First-principles data

With HSE06 hybrid DFT, we obtain for the In_Sn defect in tetragonal Ga2SnBi2 (space group No. 139) (1-in-5 replacement) a substitution energy of -0.12 eV.
With r2SCAN meta-GGA, we obtain for the P_S defect (site 3 of 3) in monoclinic ordered Mg0.25Cd0.75S0.75Se0.25 (space group No. 6) (1-in-12 replacement) a substitution energy of 2.93 eV.
With r2SCAN meta-GGA, we obtain for the Cl_S defect (site 1 of 8) in monoclinic BeCdZn2S4 (space group No. 8) (1-in-16 replacement) a substitution energy of 1.25 eV.
Calculations on the Ga_Ge defect (site 1 of 6) in monoclinic Ge11Si (space group No. 5) (1-in-44 replacement) with SevenNet-0+D3(BJ) (machine-learned potential) yield a substitution energy of 0.06 eV.
With DFT (PBEsol), we obtain for Li substituting for W in WAl5 (space group P6322) (1 in 8) (remark: doubtful) a substitution energy of 1.48 eV.
Calculations on the Se_O defect (next to 1 Nb and 2 Ru) in tetragonal RuNbO4 (space group No. 113) (1-in-16 replacement) with MS1 (remark: doubtful: it includes the strain energy of another functional's geometry) yield a substitution energy of 4.09 eV.
With rVV10, we obtain for In substituting for Sn (site 2 of 3) in VSn3S6Se2 (space group P2/m) (1 in 6) a substitution energy of 0.22 eV.
Calculations on the Na_Zr defect (7-fold site) in hexagonal Zr5InPb3 (space group No. 193) (1-in-20 replacement) with HSE06 hybrid DFT yield a substitution energy of 1.52 eV.